First-principles data

ordered TaW0.5Mo0.5Se4 in P1, #1, arsenic dopant on a selenium site (As_Se) (site 7 of 8), 1 in 16
functional: r²SCAN+rVV10
remark: doubtful: the cells may differ in a second way, such as a distortion that only some of them made, so their differences needn't come from the stated change
electronic density of states near the Fermi level (within about 0.4 eV): 0.444 states/eV per atom

Ti2Pt2NiCuAl2 in P-4m2
functional: AM05
electronic density of states near the Fermi level (within about 0.4 eV): 0.625 states/eV per atom

1T-TaS2 in P-3m1
functional: LDA
electronic density of states near the Fermi level (within about 0.4 eV): 0.472 states/eV per atom

MAX-phase CGaV2, antimony dopant on a gallium site (Sb_Ga), 1 in 8
functional: r2SCAN
electronic density of states near the Fermi level (within about 0.4 eV): 0.594 states/eV per atom

Ag3Pt in P-6m2, #187, palladium dopant on a platinum site (Pd_Pt), 1 in 9
functional: vdW-DF2
electronic density of states near the Fermi level (within about 0.4 eV): 0.335 states/eV per atom

B2InNSb2 in Cm, #8
functional: HSE06
remark: doubtful: the average over energy may be far from the value at the Fermi level itself, and can even change the other way
electronic density of states near the Fermi level (within about 0.4 eV): 0.057 states/eV per atom

ordered Cd0.5Zn0.5Sn3O4 in Pm, #6, neutral missing tin atom (v_Sn) (site 6 of 6), 32-atom cell
functional: r²SCAN+D3(BJ)
electronic density of states near the Fermi level (within about 0.4 eV): 0.128 states/eV per atom

C4OTi5 in R-3m, #166
functional: r2SCAN
electronic density of states near the Fermi level (within about 0.4 eV): 0.369 states/eV per atom

Mg3Pt2Zr in Pmc21, #26, neutral antisite magnesium on the platinum sublattice (Mg_Pt) (next to 5 Mg and 4 Zr), 24-atom cell
functional: HSE06
electronic density of states near the Fermi level (within about 0.4 eV): 0.419 states/eV per atom

AgGa3La2Pd4 in P-4m2, #115
functional: HSE06
remark: doubtful: the k-mesh, or the interpolation on it, may be too coarse
electronic density of states near the Fermi level (within about 0.4 eV): 0.449 states/eV per atom

Nb2Co3Cu in R-3m
functional: HSE06
remark: doubtful: a missing or small moment may come from starting with too little spin, or none
electronic density of states near the Fermi level (within about 0.4 eV): 0.747 states/eV per atom

Au7AgIn2Sb2 in I4/mmm, Bi substituting for Sb, 1 in 4
functional: SOGGA11
electronic density of states near the Fermi level (within about 0.4 eV): 0.392 states/eV per atom

1T-NbS2 in P-3m1, Ta substituting for Nb, 1 in 9
functional: mBEEF
electronic density of states near the Fermi level (within about 0.4 eV): 0.486 states/eV per atom

Al7Pd2Y3 in R-3m, #166
functional: HSE06
electronic density of states near the Fermi level (within about 0.4 eV): 0.395 states/eV per atom

Hf4N3Zn in P63/mmc, #194, carbon dopant on a nitrogen site (C_N) (site 2 of 2), 1 in 18
functional: N12
electronic density of states near the Fermi level (within about 0.4 eV): 0.370 states/eV per atom

Ga2Ni3Sc in P63/mmc, #194
functional: SCAN+rVV10
electronic density of states near the Fermi level (within about 0.4 eV): 0.459 states/eV per atom

Co3NiSi8 in P4/mmm
functional: HSE06
electronic density of states near the Fermi level (within about 0.4 eV): 0.213 states/eV per atom

AuSi2SrZn in I-4m2, #119, neutral missing strontium atom (v_Sr), 25-atom cell
functional: PBEsol
electronic density of states near the Fermi level (within about 0.4 eV): 0.287 states/eV per atom

Cr3Hf2W in R-3m, #166, neutral missing chromium atom (v_Cr), 24-atom cell
functional: r2SCAN
electronic density of states near the Fermi level (within about 0.4 eV): 0.856 states/eV per atom

RhTi2 in I4/mmm, #139, lutetium dopant on a rhodium site (Lu_Rh), 1 in 9
functional: r²SCAN+SOC
electronic density of states near the Fermi level (within about 0.4 eV): 0.829 states/eV per atom

Au4Ga3Sb3 in P3m1, #156, indium dopant on a gold site (In_Au) (site 3 of 4), 1 in 12
functional: r2SCAN
electronic density of states near the Fermi level (within about 0.4 eV): 0.356 states/eV per atom

In9SnBi2 in P4/mmm, neutral Sn-on-Bi antisite, 24-atom cell
functional: v2-sregTM
remark: doubtful: the cells may differ in a second way, such as a distortion that only some of them made, so their differences needn't come from the stated change
electronic density of states near the Fermi level (within about 0.4 eV): 0.491 states/eV per atom

MnPd14W in P4/mmm, #123
functional: PBEsol
electronic density of states near the Fermi level (within about 0.4 eV): 1.071 states/eV per atom
spin polarization ratio near the Fermi energy: 3.05 %
largest local spin magnetic moment μ_spin: 3.830 μB

Ge3Pd2Sc2 in Cmcm, #63
functional: r2SCAN
electronic density of states near the Fermi level (within about 0.4 eV): 0.432 states/eV per atom